At the ωB97X-D3(BJ) level, gaseous Co(EtCp)F⁺ (triplet, cation of: (ethylcyclopentadienyl)fluorocobalt) (remark: a ground state's spin is unsure) shows a Hirshfeld charge of the cobalt atom of 0.54 e, a Hirshfeld charge on the EtCp ligand of 0.73 e, a Hirshfeld charge of the fluorine atom of -0.27 e, a Hirshfeld atomic spin population of cobalt of 2.34, a Hirshfeld spin population on the ethylcyclopentadienyl ligand of -0.47 and a Hirshfeld atomic spin population of fluorine of 0.14.
At the DFT-r2SCAN level, an O atom (bonded to 3 In and 1 Zn; 3.89 Å from the defect) at an O vacancy holding one H (charge +1; as H on metal; the missing O was bonded to 4 In; nearest metals In at 2.0 Å, In at 2.5 Å, In at 2.6 Å, In at 3.4 Å and In at 4.2 Å) in amorphous In-Ga-Zn oxide (In:Ga:Zn = 10:1:1) (remark: not checked against measurements; a learned potential made the glass; without the cell's charged background, about 0.2 eV higher per unit of positive charge; with the core hole its sign may differ) shows an O 1s XPS binding energy shift (initial-state approximation) referenced to the mean of all O sites in the defect-free film of 0.43 eV and a ΔEB(O 1s, initial state) with respect to the same site in the defect-free cell of 0.01 eV.